| Formula | Case | Theory | Remark | Apparent activation barrier, referenced to the gas-phase reactant [eV] |
|---|---|---|---|---|
| the reaction BH3* → BH2* + H* on Ru(0001) precovered with 5.9 Cl per nm² | 1.02 nm² cell | RPBE//rev-vdW-DF2 | any barrier to entering the layer is left out | -1.30 |